Computed values

HISS gives interstitial H in non-crystalline In-Zn oxide of metal ratio In:Zn = 5:1 (site-averaged) (remark: a learned potential made the glass; not checked against measurements; some of its traps are shallow in r2SCAN, and may ionise in a larger cell) an energy of a hydroxyl group with two neighbouring trapped electrons, referenced to the hydride (net charge -1) of -0.30 eV.
HSE06 (relaxed in HSE06) predicts that interstitial H in amorphous Sn-Zn oxide (Sn:Zn = 1:1) (mean over sites) (remark: a learned potential made the glass; not checked against measurements; some of its traps are shallow in r2SCAN, and may ionise in a larger cell) has an energy of a hydroxyl group with two neighbouring trapped electrons, referenced to the hydride (net charge -1) of -0.80 eV.